Computed values

[GGA-PBEsol] AgCl2Na in P4/mmm, (110)-plane biaxial strain: +1.6%: volume = 21 Å³ per atom
[GGA-PBE] As2Cr2Sr in I4/mmm, under uniaxial strain of +3.6% in the [001] direction: volume = 20 Å³ per atom
[PBE+D3(BJ)] Ga2PSb in P-4m2, +3% biaxial strain in the (001) plane: energy relative to the unstrained cell = 13.34 meV/atom, mean in-plane stress, positive in tension = 2.796 GPa
[EAM (force field)] AgW4 in I4/mmm: volume = 16 Å³ per atom